Simulation summary

Q: What does HSE06 give for H_i defect in amorphous In-Ge oxide, cation ratio In:Ge = 5:1 (remark: a learned potential made the glass; not checked against measurements; the RPA puts such levels lower in energy)?
A: The RMS deviation of the transition level E(+1/-1) from its site average (only the hydride considered at q = -1) is 0.19 eV.

Q: What does HSE06 give for F on O's site in amorphous Ga2O3 (remark: a learned potential made the glass; not checked against measurements)?
A: The standard deviation among sites of the thermodynamic charge transition level (+1/-1) is 0.18 eV.